Calculated properties

As2 Cd1 Sn2(0001) (R-3m) | r2SCAN+rVV10 | WF 4.5 eV
Al4 Cu1 Ir3(2 1 1) (Im-3m) | r²SCAN | WF 4.8 eV
Ra9Pd6O2 (R-3), (3-1-21) surface | r²SCAN | WF 2.3 eV
Zr3Ru4Bi (P4/mmm), (001) surface | r2SCAN+rVV10 | WF 4.2 eV
Gd2 H2 K1 S2(0001) (R-3m) | r²SCAN | WF 1.8 eV
Zr3Pd2N2 (R-3m), (0001) surface | PBEsol | WF 4.2 eV
Hg(02-21) (R-3m) | r²SCAN | WF 4.3 eV [experiment: Hg (solid, R-3m): work function = 4.43 eV (polycrystal, 173 K)]
Co2 Mn1 Sc1(3 3 1) (Fm-3m) | r²SCAN | WF 3.7 eV
Fe2 Ge3 Mn3(10-10) (P6_3/mcm) | r²SCAN | WF 5.0 eV
Ca4YSb3 (P-31m), (10-11) surface | r²SCAN | WF 3.0 eV
Ni4 Si2 Zr1(2 1 1) (P4_2/mnm), spin-paired calculation | r²SCAN | WF 4.6 eV
As1 Ge1 Ni4(1 0 -1) (P2_1/m), spin-paired calculation | r²SCAN | WF 4.8 eV
ordered IrTe1.5Se1.5(1 0 2) (P2_1) | r2SCAN+rVV10 | WF 5.0 eV
Ga7 Hf6 Pd16(1 0 0) (Fm-3m) | r²SCAN | WF 4.3 eV
Zr9Pb2Sn2C6 (C2/m), (100) surface | r²SCAN | WF 4.8 eV
Ta17 Zn5(0 0 1) (P2/m) | PBEsol | WF 4.5 eV
As1 Ca1 Ir2 Si1(1 0 1) (P4/nmm) | r²SCAN | WF 3.4 eV
MnP-type PtGe(2 1 0) (Pnma) | r²SCAN | WF 5.0 eV
YMn2B2C (I4/mmm), (101) surface | r²SCAN | WF 2.5 eV
Pd2 Sn3(10-10) (P6_3/mmc) | r²SCAN | WF 4.5 eV
Ni3 P3 Y1(0 0 1) (I4/mmm), spin-paired calculation | r²SCAN | WF 5.2 eV
Mg3 Sc2 Sn3(30-34) (P6_3/mcm) | r²SCAN | WF 4.0 eV
Cu3Au-type MnNi3(1 1 1) | r²SCAN | WF 4.7 eV
Nb2WC3 (P-62m), (20-21) surface | r²SCAN | WF 3.5 eV